1. CdHg<sub>2</sub>Zn<sub>5</sub>S<sub>8</sub> (P3m1, trigonal), Cl<sub>S</sub> (site 5 of 8), 1/24 substitution: HSE06 hybrid DFT calculated largest spacing between adjacent energy levels near the Fermi level 1.091 eV, calculated ε(lowest unoccupied) − ε(highest occupied) 0.000 eV